Formula & Case & Theory & Remark & IR band intensity per simulation cell (electric field along the surface normal) [km/mol] \\
\hline
α-cristobalite SiO₂(101) with a single-silanol density of 4.9 nm⁻² & band of the Si-O stretch of OH bonded to Si (mixed with the bend of OH bonded to Si; motion of the slab's own bonds; the lower in wavenumber of 2 such; one mode per cell) at the reacting site before the step O-MoCl4* + SiH4 → O-MoHCl3* + SiH3Cl (earlier: MoCl5 binds at O-H and loses Cl as HCl), cell area 1.6 nm² & r2SCAN+rVV10 & not checked against measurements & 18 \\